Compound  Symmetry  Case  Theory  Remark  top zone-centre optical mode [1/cm]
Sc6AlGaSi4  C2/m  -  PBEsol  without LO-TO splitting  394
AlGa2InN2Sb2  Pm  -  r²SCAN  without LO-TO splitting  804
AlB2PAs2  Imm2  +2.4% strain applied along the [010] axis  PBEsol  without LO-TO splitting  678
D03 Fe3Ga  Fm-3m  -  PBEsol  without LO-TO splitting  286